First-principles data

V4ZrHf (space group Pmma), 2 + 2 superlattice; PBEsol (remark: doubtful: it relaxed to a cell whose proportions differ from the given one's by over 8%); cell volume per atom: 16 Å³ per atom
WHfN2 (space group P-6m2); PBEsol; formation energy: -1.0 eV atom⁻¹
Pb2CGe (space group R3m); optB88-vdW; electronic density of states near the Fermi level (within about 0.4 eV): 0.273 states/eV per atom
SnPbSi2CGe3 (space group Pmm2), 1 + 1 superlattice; MACE-MPA-0 (machine-learned potential); formation energy: 0.3 eV atom⁻¹